## Ta2VCo3 (space group P63/mmc)
r²SCAN results
bulk modulus: 258 GPa

## HfNb₃O₆ (space group No. 148)
HSE results
calculated E_gap: 2.00 eV